Computed values

TaF5 adsorbed on α-cristobalite SiO2(101) with 4.9 single silanols per nm², coverage 0.61 per nm², intact by r2SCAN+rVV10 → d_min(Ta_ads-O_surf) 2.22 angstrom, closest H···F hydrogen-bonding contact, surface O-H as donor 1.80 angstrom, largest Ta-F bond length change, adsorbed minus free molecule 0.062 angstrom
TaF₅ on the hydroxylated (0001) face of alpha-phase Al₂O₃ bearing 15.3 bridging OH nm⁻², molecularly adsorbed at 0.73 per nm² by r2SCAN+rVV10 (remark: a bond of the surface opens) → d_min(Ta_ads-O_surf) 2.10 angstrom, closest H···F hydrogen-bonding contact, surface O-H as donor 1.88 angstrom, largest Ta-F bond length change, adsorbed minus free molecule 0.054 angstrom